Simulation summary

β-Si3N4, under an applied pressure of 9 GPa by GFN1-xTB (tight binding) → electron band mass 1.23 m_e; vs expt.: Si3N4 (amorphous): electron mass 0.5 m_e (film, approximate value)
ordered In0.5Sc0.5N (space group P3m1) by revPBE → electron band mass 0.20 m_e
ScGe2SbS5, nanosheet by PBEsol (remark: doubtful: the result may have an error that comes from the set-up or the analysis) → electron band mass 1.35 m_e
antifluorite Li2O, under an applied pressure of 4.5 GPa by r²SCAN → electron band mass 0.50 m_e